Simulation summary

Crystal & Symmetry & Method & r2SCAN-calculated average linear thermal expansivity at T = 300 K [10⁻⁶/K] & r²SCAN mean coefficient of linear thermal expansion (CLTE) between 300 and 1000 K [10⁻⁶/K] & Average Grüneisen parameter at 300 K (r2SCAN) & (∂P/∂T)_V at 300 K (r2SCAN) [MPa/K] \\
\hline
Hf3Au2C2 & R-3m & r2SCAN, quasi-harmonic to first order & 8.2 & 8.9 & 1.85 & 4.20 \\
Fe1 O4 V1 & P-43m & r2SCAN, quasi-harmonic to first order & -0.2 & 0.9 & -0.05 & -0.12 \\
Al9 Ir3 Sc2 & C2/c & r2SCAN, quasi-harmonic to first order & 8.3 & 9.2 & 1.54 & 3.54 \\
BeGaAlGeN4 & I-4 & r2SCAN, quasi-harmonic to first order & 3.8 & 5.7 & 0.88 & 2.25 \\